Simulation summary

PBE gives ferberite (iron(II) tungstate) [No. 13] (shear strain of +1.5% between the [100] and [010] directions) a net spin moment of 0.67 Bohr magnetons per atom.
PBEsol predicts that PbAlMn [No. 129] has a net spin moment of 0.73 Bohr magnetons per atom.
r2SCAN gives Ti3SrO6 [No. 123] a net spin moment of 0.20 Bohr magnetons per atom.
PW91 predicts that VTiO4 [No. 65] (+0.5% uniaxial deformation along [001]) has a net spin moment of 0.17 Bohr magnetons per atom.
PBEsol gives VMnCS [No. 156] (+1.2% (0001) biaxial strain) a net spin moment of 0.45 Bohr magnetons per atom.
PBEsol predicts that NiRhCo2 [P3m1] has a net spin moment of 1.15 Bohr magnetons per atom.
RPBE gives Co8Mo2NbTa [No. 156] (remark: doubtful) a net spin moment of 0.24 Bohr magnetons per atom.
PBE+D3(BJ) gives NbFeAs2Cl2 [No. 187] a net spin moment of 0.04 Bohr magnetons per atom.